Calculations on an O atom (neighbours Ga at 1.88 Å (which has 3 O), Ga at 1.91 Å (5 O), In at 2.03 Å (6 O); 3.67 Å from the defect) at an O vacancy holding one H (charge -1; as H on metal; the missing O was bonded to 3 Ga; nearest metals Ga at 1.4 Å, Ga at 1.9 Å, Ga at 2.0 Å, Ga at 3.2 Å and Ga at 3.5 Å) in a-In-Ga-O (cation ratio In:Ga = 1:5) with r2SCAN meta-GGA (remark: such values missed their lab check; a learned potential made the glass; metals trap two of the electrons, and in HSE06 such forms are almost never as stable as charge +1) yield a C_Q (e²qQ/h) of ¹⁷O of 4.87 MHz and an EFG tensor asymmetry of 0.77.